First-principles data

YScIn2N4 (Cmmm, No. 65), neutral yttrium vacancy, supercell size: 32 atoms, reference: pure elements | LDA (remark: doubtful: it includes the strain energy of another functional's geometry) | defect formation energy: 8.98 eV